According to r2SCAN+U, PbCu2O4 [I41/a] has a magnetic moment of 0.00 μB/atom.

According to r2SCAN meta-GGA, SrPd4Cu5Zn4 [I4/mcm] has a magnetic moment of 0.00 μB/atom.

At the r2SCAN meta-GGA level, Zn4Si [P-3m1] shows a magnetic moment of 0.00 μB/atom.

At the r2SCAN meta-GGA level, Rb2CuTaTe4 [Fddd] shows a magnetic moment of 0.00 μB/atom.

According to r2SCAN+rVV10, rhombohedral Sb2Se3 has a magnetic moment of 0.00 μB/atom.

According to r2SCAN meta-GGA, Sr4MgPd [F-43m] (remark: the magnetic order is undecided) has a magnetic moment of 0.09 μB/atom.

At the r2SCAN meta-GGA level, MgAl10O16 [R3m] shows a magnetic moment of 0.00 μB/atom.

According to HSE06 hybrid DFT, Ba3In2O6 [I4/mmm] has a magnetic moment of 0.00 μB/atom.

At the r2SCAN meta-GGA level, BaPt2Au [R-3m] shows a magnetic moment of 0.00 μB/atom.

At the r2SCAN meta-GGA level, Sc3Se4 [Cmmm] shows a magnetic moment of 0.00 μB/atom.

At the r2SCAN meta-GGA level, LuTh2Si6C2N9 [P4bm] shows a magnetic moment of 0.00 μB/atom.

According to DFT (PBEsol), Au3Hg [Pm-3m] has a magnetic moment of 0.00 μB/atom.